Computed values

| Crystal | System | Functional | Remark | Adsorption energy E_ads (negative = exothermic) [eV] |
|---|---|---|---|---|
| Mo(CO)6 adsorbed on amorphous SiO2 with 4.1 OH per nm² | coverage 0.69 per nm², intact | r²SCAN+rVV10 | this method missed its lab check; one small patch, and a learned potential made the glass; the surface is metastable, as it has a lower form | -0.76 |